Simulation summary

When C$_{16}$H$_{12}$ClNO$_{2}$S [#9] is calculated with DFT-HSE06, the calculated direct band gap is 2.27 eV and the calculated E$_{g}$ (with SOC) is 2.13 eV.

When Er$_{2}$CF$_{2}$ [#164] is calculated with DFT-HSE06 (remark: 4f levels left out), the calculated direct band gap is 2.20 eV.

We ran DFT-r2SCAN on O4RuSb [P21/c, monoclinic] and found that its calculated direct band gap is 0.87 eV and its calculated E$_{g}$ (with SOC) is 0.71 eV.

When Li$_{5}$VP$_{2}$O$_{8}$F$_{2}$ [#14] is calculated with DFT-HSE06, the calculated direct band gap is 3.61 eV.

We ran DFT-HSE06 on MnZrS4 [P2/m] and found that its calculated direct band gap is 1.17 eV.

We ran DFT-HSE06 on C8H16N6O6S2 [P-1] and found that its calculated direct band gap is 5.35 eV and its calculated E$_{g}$ (with SOC) is 5.33 eV.

When Rb$_{2}$TeO$_{3}$ (rubidium tellurite) [#12] is calculated with DFT-HSE06, the calculated direct band gap is 4.93 eV, the calculated E$_{g}$ (with SOC) is 4.77 eV and the calculated minimum vertical band gap in the presence of SOC is 4.92 eV.

When Mg$_{2}$AgCs$_{3}$Cl$_{8}$ [#164] is calculated with DFT-HSE06, the calculated direct band gap is 5.23 eV and the calculated E$_{g}$ (with SOC) is 5.17 eV.

When Mo$_{3}$LiCsO$_{10}$ [#62] is calculated with DFT-HSE06, the calculated direct band gap is 4.39 eV and the calculated E$_{g}$ (with SOC) is 4.15 eV.

When Mn$_{7}$H$_{4}$P$_{6}$O$_{24}$ [#2] is calculated with DFT-HSE06, the calculated direct band gap is 5.04 eV.

When Rb$_{6}$I$_{3}$Br$_{2}$Cl [#12] is calculated with r2SCAN+rVV10, the calculated direct band gap is 4.32 eV and the calculated E$_{g}$ (with SOC) is 4.02 eV.

We ran DFT-HSE06 on GaMg$_{2}$AgS$_{4}$ [#121] and found that its calculated direct band gap is 3.33 eV and its calculated E$_{g}$ (with SOC) is 3.25 eV.